Simulation summary

TiCoC (P-62m, No. 189) | r2SCAN meta-GGA | formation energy from the elements -0.43 eV atom⁻¹
K3Pr2AcSe6 (C2/m, No. 12) | r2SCAN+rVV10 | formation energy from the elements -2.05 eV atom⁻¹
IrPd2Sb6 (P-31m, No. 162) | r2SCAN meta-GGA | formation energy from the elements -0.28 eV atom⁻¹
Ta4Ga2CN (P-3m1) | r2SCAN meta-GGA | formation energy from the elements -0.62 eV atom⁻¹
Pd5AuBi4 (I4, No. 79) | r2SCAN meta-GGA | formation energy from the elements -0.17 eV atom⁻¹
Cs2RaBr4 (I-42d, No. 122) | r2SCAN+rVV10 | formation energy from the elements -2.24 eV atom⁻¹
Y4CuAl12 (Im-3m, No. 229) | r2SCAN meta-GGA | formation energy from the elements -0.44 eV atom⁻¹
NiRhSi (Pnma) | r2SCAN meta-GGA | formation energy from the elements -0.72 eV atom⁻¹
MnNi4Pt4 (I4/mmm, No. 139) | r2SCAN meta-GGA | formation energy from the elements -0.24 eV atom⁻¹
AlNpF6 (Fm-3m, No. 225) | r2SCAN+U | formation energy from the elements -3.94 eV atom⁻¹
TlAgV2O6 (C2/c) | r2SCAN meta-GGA | formation energy from the elements -1.99 eV atom⁻¹
Ta3V(PO4)6 (P1, No. 1) | r2SCAN+U | formation energy from the elements -2.77 eV atom⁻¹
CsTl(NO3)2 (C2/c, No. 15) | r2SCAN meta-GGA | formation energy from the elements -0.81 eV atom⁻¹
MnNi6Ir (P4/mmm, No. 123) | r2SCAN meta-GGA | formation energy from the elements -0.09 eV atom⁻¹
C22H22Ag2N8O6S2 (P-1, No. 2) | r2SCAN+rVV10 | formation energy from the elements -0.21 eV atom⁻¹
RbBa2Ni2F11 (I4/mmm, No. 139) | r2SCAN+U | formation energy from the elements -2.97 eV atom⁻¹